First-principles data

compound, symmetry, system, method, remark, result
adsorbed CH3C(O)2CC(CH2)O on Rh(211), -, -, rev-vdW-DF2, -, adsorbate net charge from Bader charge analysis -1.36 e; adsorption-induced work function shift Δφ for a surface area of 1.07 nm² per adsorbate -0.20 eV; highest harmonic wavenumber of the adsorbate 3071 1/cm
"Co adatom (single) on Co(0001), top layer Co_3Mg in composition", -, -, transition-state theory on RPBE, not checked against measurements; the added element's arrangement is assumed, "surface-diffusion hop rate per path, lowest-barrier direction, 25 °C 1.2e-05 s⁻¹; surface-diffusion hop rate per path, lowest-barrier direction, 100 °C 0.042 s⁻¹; surface-diffusion hop rate per path, lowest-barrier direction, 250 °C 480 s⁻¹; surface-diffusion hop rate per path, lowest-barrier direction, 400 °C 85000 s⁻¹"
α-aluminum(III) oxide, #167, "interstitial carbon, charge 0", r2SCAN, such values missed their lab check, "initial-state O 1s core-level shift ΔE_B with respect to the perfect crystal for the atom at 1.3 Å from the defect centre 0.86 eV; initial-state O 1s core-level shift ΔE_B with respect to the perfect crystal for the atom at 2.4 Å from the defect centre 0.13 eV; O 1s binding energy shift from the defect-free crystal in the initial-state approximation, for one atom 2.5 Å from the defect centre (lower value of 2 site types at this distance) -0.12 eV; initial-state O 1s core-level binding energy shift relative to the pristine crystal for an atom 2.5 Å from the defect center (higher value of 2 inequivalent site types at that distance) 0.31 eV; initial-state O 1s core-level shift ΔE_B with respect to the perfect crystal for the atom at 2.6 Å from the defect centre -0.19 eV; O 1s binding energy shift from the defect-free crystal in the initial-state approximation, for one atom 2.7 Å from the defect centre (lower value of 2 site types at this distance) -0.01 eV"
Si–C bond-breaking reaction of Si(OH)2F-CH2SiH3 (a cluster modeling SiC or SiCO) with HF2⁻ in water, -, "3 further explicit waters, etchant at 1 mol/L, associative path", LC-ωPBE-D3(BJ)/SMD//B3LYP-D4, this method missed its lab check; the change with temperature is unreliable, log10 of the reaction rate per bond in 1/s from the Eyring equation at 80 °C with 1 M etchant -9.8
initially bare bixbyite In2O3(111) surface at an adsorbed HCl coverage of 5.1 nm⁻², -, "removal of one surface atom as InCl3(g), 1.78 nm² cell", HSE06//r2SCAN+rVV10, "not checked against measurements; a rebuilt layer, which a real surface needn't reach; an upper bound", "energy required for removal at the least strongly held site found, any ligands being taken from the surface 2.90 eV"
2H-tungsten(IV) selenide, -, lanthanum at the tungsten position, DD-RSH-CAM, the carriers may be the host's own; not converged with the cell's size; this method missed its lab check on levels, zero-phonon energy for electron capture at a centre of charge 0 1.07 eV
low-density amorphous InGaZnO4 (4.75 g/cm³), -, "Zn atom (bonded to 4 O at 1.97 to 2.04 Å), defect-free, quenched sample 4", r2SCAN, such values missed their lab check; a learned potential made the glass, ⁶⁷Zn NQCC (C_Q) 11.7 MHz; asymmetry η_Q of the quadrupole coupling tensor 0.61
adsorbed H2 + adsorbed Cl → adsorbed HCl + adsorbed H over Ni(111), -, -, rev-vdW-DF2, not checked against measurements, reaction energy for separately adsorbed reactants and products 0.87 eV
monoclinic hafnium(IV) oxide, #14, "interstitial lithium, charge +1, no free-carrier scattering, 1e20 defects/cm³", PBEsol (partly with r2SCAN force constants) + T-matrix and Boltzmann transport, the same calculation in r2SCAN missed its lab check on dopants that give free carriers; the defect's scattering is probably a little low; the host's anharmonic force constants fit less well than usual, average phonon-defect scattering rate at 1.5 THz 0.93 ns⁻¹; average phonon-defect scattering rate at 2 THz 3.2 ns⁻¹; average phonon-defect scattering rate at 3 THz 31 ns⁻¹; average phonon-defect scattering rate at 4 THz 36 ns⁻¹; average phonon-defect scattering rate at 6 THz 64 ns⁻¹; average phonon-defect scattering rate at 8 THz 84 ns⁻¹
"dissociative electron ionisation of an isolated RuO2Cl2 molecule giving neutral RuO2Cl, Cl⁺ and 2 outgoing electrons", -, -, CCSD(T)//ωB97X-D3(BJ), not checked against measurements; some of this molecule's thresholds have a large triples correction, thermochemical threshold at 0 K 15.20 eV
the gas-phase dissociative ionization e⁻ + HfF2(NH3) → HfF(NH3) + F⁺ + 2 e⁻, -, -, B2GP-PLYP-D3(BJ)//ωB97X-D3(BJ), not checked against measurements; the spin-orbit correction may lower a closed shell slightly too much, thermochemical threshold at 0 K 24.08 eV
SrPdIn2, Cmcm, "r2SCAN structure, axes a < c < b", r2SCAN+SOC + Boltzmann transport with a constant mean free path, not checked against measurements, three-axis average of the transverse orbital MR at a field-mean free path product of 100 T nm 3.3 %; three-axis average of the transverse orbital MR at a field-mean free path product of 1000 T nm 69 %; three-axis-averaged longitudinal orbital magnetoresistance at Bλ = 100 T·nm 0.79 %; three-axis-averaged longitudinal orbital magnetoresistance at Bλ = 1000 T·nm 14 %